Computed values

crystal, case, method, remark, +1/0 transition energy above the valence-band top of single-layer WS₂ [eV]
"near-interface V_O, amorphous HfO₂ on 1L WS₂", "distance to interface 2 = 4.3 Å, in a-HfO₂, Hf coordination number 4", HISS, one site in one model; one charge is only metastable; the same calculation in HSE06 missed its lab check, 2.80